r²SCAN+rVV10 gives monolayer WSe$_{2}$ on bilayer MoSe$_{2}$ with the bottom-to-top stacking sequence AbA BaB AcA (sites lettered from the bottom, anions in capitals, strained to a common lattice) (remark: not checked against measurements) an interlayer spacing between layers 1 and 2 from the bottom (nearest atomic planes) of 3.254 angstrom and an interlayer spacing between layers 2 and 3 from the bottom (nearest atomic planes) of 3.271 angstrom.

rev-vdW-DF2 gives a stack of α-In2Se3-type Ga2Se3 (fourfold side down), α-In2Se3-type Ga2Se3 (fourfold side down) and α-In2Se3-type Ga2Se3 (fourfold side up) (bottom to top) in AbBcA BcCaB CbAaC stacking (sites lettered from the bottom, anions in capitals) (remark: not checked against measurements; rough, as the gap is nearly or fully closed) an interlayer spacing between layers 1 and 2 from the bottom (nearest atomic planes) of 3.106 angstrom and an interlayer spacing between layers 2 and 3 from the bottom (nearest atomic planes) of 3.098 angstrom.

optB86b-vdW gives a 5-layer stack of MoS2 in AbA CaC AbA BcB CaC stacking (sites lettered from the bottom, anions in capitals) (remark: not checked against measurements) an interlayer spacing between layers 1 and 2 from the bottom (nearest atomic planes) of 3.037 angstrom, an interlayer spacing between layers 2 and 3 from the bottom (nearest atomic planes) of 3.036 angstrom, an interlayer spacing between layers 3 and 4 from the bottom (nearest atomic planes) of 3.034 angstrom and an interlayer spacing between layers 4 and 5 from the bottom (nearest atomic planes) of 3.036 angstrom.

rev-vdW-DF2 predicts that few-layer WS$_{2}$ (N = 4, stacking order AbA BcB CbC AcA) (sites lettered from the bottom, anions in capitals) (remark: not checked against measurements) has an interlayer spacing between layers 1 and 2 from the bottom (nearest atomic planes) of 3.051 angstrom, an interlayer spacing between layers 2 and 3 from the bottom (nearest atomic planes) of 3.055 angstrom and an interlayer spacing between layers 3 and 4 from the bottom (nearest atomic planes) of 3.051 angstrom.

r²SCAN+rVV10 predicts that a 4-layer stack of H-MoTe2 in AbA BcB AbA BaB stacking (sites lettered from the bottom, anions in capitals) has an interlayer spacing between layers 1 and 2 from the bottom (nearest atomic planes) of 3.568 angstrom, an interlayer spacing between layers 2 and 3 from the bottom (nearest atomic planes) of 3.566 angstrom and an interlayer spacing between layers 3 and 4 from the bottom (nearest atomic planes) of 3.528 angstrom.

optB86b-vdW predicts that a stack of α-In2Se3 (fourfold side down), α-In2Se3 (fourfold side down) and α-In2Se3 (fourfold side up) (bottom to top) in AbBcA CaAbC BaCcB stacking (sites lettered from the bottom, anions in capitals) (remark: not checked against measurements; rough, as the gap is nearly or fully closed) has an interlayer spacing between layers 1 and 2 from the bottom (nearest atomic planes) of 3.038 angstrom and an interlayer spacing between layers 2 and 3 from the bottom (nearest atomic planes) of 2.913 angstrom.

DFT (LDA) gives a 5-layer stack of BN in Ab Ca Bc Cb Bc stacking (sites lettered from the bottom, anions in capitals) (remark: not checked against measurements) an interlayer spacing between layers 1 and 2 from the bottom (nearest atomic planes) of 3.228 angstrom, an interlayer spacing between layers 2 and 3 from the bottom (nearest atomic planes) of 3.229 angstrom, an interlayer spacing between layers 3 and 4 from the bottom (nearest atomic planes) of 3.247 angstrom and an interlayer spacing between layers 4 and 5 from the bottom (nearest atomic planes) of 3.247 angstrom.

optB86b-vdW predicts that a 3-layer MoSe$_{2}$ slab with the stacking sequence AbA BcB AbA (sites lettered from the bottom, anions in capitals) (remark: not checked against measurements) has an interlayer spacing between layers 1 and 2 from the bottom (nearest atomic planes) of 3.169 angstrom and an interlayer spacing between layers 2 and 3 from the bottom (nearest atomic planes) of 3.169 angstrom.

optB86b-vdW predicts that a 5-layer stack of WSe2 in AbA CaC BcB CbC BaB stacking (sites lettered from the bottom, anions in capitals) (remark: not checked against measurements) has an interlayer spacing between layers 1 and 2 from the bottom (nearest atomic planes) of 3.198 angstrom, an interlayer spacing between layers 2 and 3 from the bottom (nearest atomic planes) of 3.198 angstrom, an interlayer spacing between layers 3 and 4 from the bottom (nearest atomic planes) of 3.188 angstrom and an interlayer spacing between layers 4 and 5 from the bottom (nearest atomic planes) of 3.199 angstrom.

rev-vdW-DF2 gives a stack of MoS2, MoS2 and WS2 (bottom to top) in AbA CaC BcB stacking (sites lettered from the bottom, anions in capitals, strained to a common lattice) (remark: not checked against measurements) an interlayer spacing between layers 1 and 2 from the bottom (nearest atomic planes) of 3.017 angstrom and an interlayer spacing between layers 2 and 3 from the bottom (nearest atomic planes) of 3.032 angstrom.

DFT (LDA) predicts that a 4-layer stack of InSe in AbbA BccB CaaC AbbA stacking (sites lettered from the bottom, anions in capitals) (remark: not checked against measurements) has an interlayer spacing between layers 1 and 2 from the bottom (nearest atomic planes) of 2.866 angstrom, an interlayer spacing between layers 2 and 3 from the bottom (nearest atomic planes) of 2.867 angstrom and an interlayer spacing between layers 3 and 4 from the bottom (nearest atomic planes) of 2.867 angstrom.